DFT results

Crystal  Symmetry  System  Functional  Remark  Result  experiment
Hf4Co7Ge6  Im-3m  -  MS-B86bl  -  D(E) averaged from about 0.4 eV below to about 0.4 eV above EF 0.513 states/eV per atom  -
W₂PtAl₃  R3̄m  -  r2SCAN  -  V/N 14.6 A^3/atom  -
monazite-type SrSeO₄  -  -  mBEEF  -  calculated Eg (direct) 4.769 eV  -
HfZr₂Se₃Te₃  Cm  two-dimensional crystal, 2-layer  r2SCAN+SOC  -  D(E) averaged from about 0.2 eV below to about 0.2 eV above EF 0.181 states/eV per atom  -
Nb₂Cr₃Al  R3̄m  Sn incorporated on the Al sublattice (Sn_Al), on 1 of 4 sublattice sites  LDA  doubtful: it includes the strain energy of another functional's geometry  substitution energy 1.18 eV  -
MgZr₃Co₂  P4/mmm  (110) facet, film 6.5 angstroms in thickness  HSE06  -  calculated band-gap energy 0.00 eV  -
Na₄TlI₅  Immm  (010) facet, film 9.9 angstroms in thickness  HSE06  -  surface formation energy 0.07 J/m²  -
Sb₂S₃  P1̄  -  MVS  -  calculated Eg (direct) 2.634 eV  Sb2S3 (Pnma): smallest direct gap 1.72 eV (single crystal, direct, optical absorption)
PdAl₄Si  I4₁/amd  (110) facet, film 6.3 angstroms in thickness  LDA  doubtful: it includes the strain energy of another functional's geometry  surface formation energy 1.30 J/m²  -
VCo₃  R3̄m  (0001) facet, film 8.0 angstroms in thickness  MEAM (force field)  -  surface formation energy 2.13 J/m²  -
In4Ga3Sb7  Cm  neutral Ga vacancy (site 1 of 3), 42-atom cell  r2SCAN  -  total spin magnetic moment of the cell 1.018 Bohr magnetons; maximum local spin moment 0.167 Bohr magnetons  -
Y2Rh3Si  P63/mmc  (10-10) surface, 4.7 Å film  HSE06  -  work function φ 3.18 eV  -